formula	symmetry	system	functional	computed minimum direct band gap [eV]
Zn₄Te₃S	Cm, no. 8	uniaxial strain ∥ [010]: +3%, transverse dimensions constant	HSE06@PBE	1.400
TaNbO₅	Pm, no. 6	-	HSE06@PBE	4.219